- gas-phase reaction Pt(Me-amd)2 → Pt(Me-amd) + Me-amd, Me-amd: N,N'-dimethylacetamidinato: PBE0-D3(BJ) Pt-N distance to the leaving ligand in the reactant 2.031 Å, total Wiberg-Mayer bond order to the leaving ligand 0.94, Bader charge on the leaving ligand in the reactant -0.36 e, electronic dissociation energy to unrelaxed fragments 527 kJ/mol